- solid WF6, molecular crystal, space group Pnma, 4 formula units per primitive cell: rev-vdW-DF2 (remark: the volume may be wrong, to judge by measurements) ρ 4.760 g/cc, minimum cell length 5.045 Å, intermediate lattice parameter 8.676 Å, greatest of the three unit-cell edge lengths 9.494 Å, lowest zone-center optical phonon frequency 26 cm-1
- third transition state in the aqueous cleavage of the Si-O bond of Si(OH)F2-OSi(OH)3 (a cluster model of SiO2) by water, 3 further explicit waters, in pure water, associative path; at this point: H transfer: ωB97M-V/SMD//B3LYP-D4 bond order (Wiberg) of the Si–O linkage to the departing fragment 0.45, partial charge on the central Si from IAO population analysis 1.97 e, leaving-oxygen IAO charge -0.93 e
- amorphous indium zinc oxide with an atomic In:Zn ratio of 2:1, O atom (bonded to 3 In; 3.36 Å from the defect) at interstitial H (charge -1; as H on metal; nearest metals Zn at 1.6 Å, In at 2.1 Å, In at 3.1 Å, In at 3.6 Å and Zn at 3.6 Å): DFT-r2SCAN (remark: not checked against measurements; a learned potential made the glass; usually not the lowest form at this charge; without the cell's charged background, about 0.2 eV higher per unit of positive charge; with the core hole its sign may differ) O 1s BE shift (initial state only) vs. mean O BE of the defect-free film -0.27 eV, initial-state O 1s core-level binding energy shift relative to the same atom in the defect-free structure -0.08 eV
- amorphous SiO2 surface bearing 4.1 OH groups per nm², reaction O-H* + AlMe3 → O-AlMe2* + CH4 (AlMe3 = trimethylaluminium) at a full inhibitor layer of acetic acid (bound by AcOH + OH* → C2H3O2* + H2O; 3.4 per nm²), less one molecule per cell,, 1.45 nm² cell: optB88-vdW//r²SCAN+rVV10 (remark: not checked against measurements; one patch of a glass that a learned potential made; the slab has a lower form) ETS − E(separated reactants) -0.52 eV, ΔE‡ (from the adsorbed state) 0.61 eV, inhibitor-induced shift in transition-state energy (inhibited minus uninhibited surface, each at its best site) 0.42 eV, energy of the adsorbed products relative to the separated reactants -2.35 eV, overall energy change of reaction from isolated reactants to isolated products -2.16 eV
- gaseous Ta(allyl)Cl4, name: (allyl)tetrachlorotantalum: ωB97X-D3(BJ) Hirshfeld charge on Ta 0.58 e, Hirshfeld fragment charge q(allyl) 0.03 e, least positive Hirshfeld charge at a single Cl center -0.17 e, highest q_Hirshfeld among the Cl atoms -0.12 e
- the transition state for diffusion of H into the Cu(111) surface, 2.0 H atoms/nm², between its most stable site up to 2.15 Å deep and that 2.15 to 4.3 Å deep: rev-vdW-DF2 ν⊥(H) (lower of two modes perpendicular to the path, fixed host) 1384 cm-1, larger of the two hydrogen normal-mode frequencies transverse to the reaction path with the host immobilized 1448 cm-1
- gaseous InCpMe, name: (cyclopentadienyl)(methyl)indium: ωB97M-V without VV10//ωB97X-D3(BJ) (remark: not checked against measurements) mean electronic polarisability at zero frequency 17.6 Å^3
- tBuOH adsorbed on bare cubic TaN(100), distorted, coverage 0.65 per nm², intact: r²SCAN+rVV10 (remark: this method missed its lab check; the thin slab distorts; the surface is metastable, as it has a lower form) energy of adsorption, negative when adsorption is favorable -1.36 eV
- Hf(HN(CH3)2)(N(CH3)2)2(NH) adsorbed on Hf/N-terminated HfN(100): rev-vdW-DF2 (remark: this method missed its lab check; the program warned about an electronic state) formation energy (reference phases: Hf(s), CH4(g), NH3(g), H2(g)) 0.25 eV
- amorphous indium gallium zinc oxide with an atomic ratio of In:Ga:Zn = 10:1:1, O atom (bonded to 3 In; 3.04 Å from the defect) at interstitial H (charge +1; as a hydroxyl; nearest metals In at 2.6 Å, In at 2.7 Å, In at 2.8 Å, Ga at 3.0 Å and In at 3.2 Å): DFT-r2SCAN (remark: such values missed their lab check; a learned potential made the glass) C_Q(¹⁷O) 5.37 MHz, asymmetry parameter of the nuclear quadrupole interaction 0.20
- NH2/NH-terminated β-Si3N4(0001) (6.0 NH2 nm⁻², 6.0 NH nm⁻²), band of the N-H stretch of weakly hydrogen-bonded NH bonded to two Si (one mode per cell) at the reacting site before the step N-HfCl3* + NH3 → N-HfCl2(NH2)* + HCl (earlier: HfCl4 binds at N-H and loses Cl as HCl), 1.5 nm² cell: rev-vdW-DF2 (remark: such values missed their lab check in r2SCAN+rVV10) harmonic normal-mode frequency 3240 cm-1
- clean (-111)-oriented monoclinic ZrO2 surface, surface O atom (bonded to 2 Zr, and to Hf of the adsorbate; level with the adsorbate-free surface's top heavy atom) beside the adsorbed product of the step Hf(NMe2)4 → Hf(NMe2)3* + NMe2*, coverage 0.75 per nm²: HSE06 ΔSCF on r²SCAN+rVV10 geometries (remark: its lab check passed, but had no case like this; the product may have lower forms) O 1s XPS binding energy referred to the vacuum level of the surface before adsorption and calibrated to a single measured peak 535.03 eV, ΔBE(O 1s) vs. the substrate peak -0.15 eV